the (11-20) wurtzite CdS surface [#186] (t_film = 8.3 Å) was studied in revPBE+D3 (remark: doubtful: it includes the strain energy of another functional's geometry), where its γ_surf equals 0.55 J/m^2. Within DFT (LDA), Mn substituting for Zn (site 2 of 2) in MgHg3Zn2O6 [P3m1] (1 in 6) (remark: doubtful: the moment doesn't fit the electron count, so bands are partly filled on this k-mesh) is found to have a net magnetic moment of the simulation cell (spin only) of 4 μB and a maximum local spin moment of 3.658 μB. Within DFT-r2SCAN, the (0 0 1) RhGe surface [#62] (t_film = 9.7 Å) is found to have a computed energy gap of 0.00 eV. Measurements on bulk RhGe (B31 (MnP type), Pnma) find a band gap of 0 eV (a metal, no gap). the (11-20) NiMoP2 surface [#194] (t_film = 8.3 Å) was studied in DFT-PBEsol, where its ⟨d_NN⟩ equals 2.259 Å, its film thickness t from the outermost nuclear positions equals 6.784 Å and its minimum atomic pair distance r_min equals 2.165 Å. the (11-20) GaAlSb2 surface [#160] (t_film = 13.2 Å) was studied in DFT-PBE, where its γ_surf equals 0.50 J/m^2. the (0 1 0) TiSi surface [#65] (t_film = 12.7 Å) was studied in DFT-PBE, where its ⟨d_NN⟩ equals 2.635 Å, its film thickness t from the outermost nuclear positions equals 10.66 Å and its minimum atomic pair distance r_min equals 2.634 Å. The (11-20) surface of BaPbS2 [R-3m] (6.5 Å film) was studied in HSE06@PBE, where its computed energy gap equals 1.24 eV. Within DFT-PBE, the (001) surface of SrZrO3 [Pnma] (11.7 Å film) is found to have a γ_surf of 1.05 J/m^2. The (010) surface of Ta2O5 [Cmmm] (19.7 Å film) was studied in DFT-PBEsol, where its IP equals 5.67 eV. Ga substituting for Al in In2AlAs3 [#119] (1/5 substitution) was studied in HSE03, where its computed max. energy gap near E_F equals 0.648 eV and its computed gap between the highest occupied and lowest unoccupied levels equals 0.648 eV. Within DFT-PBEsol, the (1 1 0) rutile TiO2 surface (t_film = 13.0 Å) is found to have a γ_surf of 0.53 J/m^2. When TiO2 (rutile, P42/mnm) is measured, the mean surface energy is 2.2 J/m² (anhydrous surface). the (1 0 0) Ag3Sb surface [#59] (t_film = 9.8 Å) was studied in PBEsol+D3, where its density of electronic states g(E) within roughly 0.2 eV on either side of the Fermi level equals 0.209 states/eV per atom. Mg4CdSe5 [#160] was studied in AM05, where its electron band mass equals 0.17 mₑ. the (11-20) theta-TaN surface (t_film = 8.8 Å) was studied in DFT (LDA) (remark: doubtful: it includes the strain energy of another functional's geometry), where its γ_surf equals 3.88 J/m^2. Sb substituting for C in SnCSi6 [R3m] (1 in 4) was studied in DFT-PBE, where its substitution energy equals -1.66 eV. Within PW91, the (11-20) Al2PAs surface [#160] (t_film = 5.9 Å) is found to have an IP of 5.34 eV. Within DFT-r2SCAN, AuCuSn2 [#44] is found to have a density of electronic states g(E) within roughly 0.2 eV on either side of the Fermi level of 0.290 states/eV per atom. the (10-10) 2H-SiC surface [#186] (13.4 Å film with H-terminated surfaces) was studied in PBE+D3, where its IP equals 4.93 eV. the (1 1 0) W2MoGe2Si4 surface [#44] (t_film = 9.3 Å) was studied in DFT-PBE, where its density of electronic states g(E) within roughly 0.2 eV on either side of the Fermi level equals 0.493 states/eV per atom. Within DFT-HSE06, the (0 0 1) LiScO2 surface [#92] (t_film = 4.9 Å) is found to have an IP of 5.72 eV. Within DFT-PBEsol, a slab model of the (001) surface of Ru (slab thickness of about 9 Å) is found to have a density of electronic states g(E) within roughly 0.2 eV on either side of the Fermi level of 1.469 states/eV per atom. A neutral Al-on-Sb antisite defect in AlSb (in the aluminum-rich limit, using a cell of 32 atoms) was studied in PET-OMat-S (machine-learned potential), where its formation energy equals 1.94 eV. An atomically thin sheet of Y4C4I3Br was studied in DFT-PBEsol (remark: doubtful), where its vacuum work function equals 4.43 eV. the (11-20) AgAl surface [#166] (t_film = 7.3 Å) was studied in DFT-PBEsol, where its ⟨d_NN⟩ equals 2.716 Å, its film thickness t from the outermost nuclear positions equals 5.770 Å and its minimum atomic pair distance r_min equals 2.684 Å.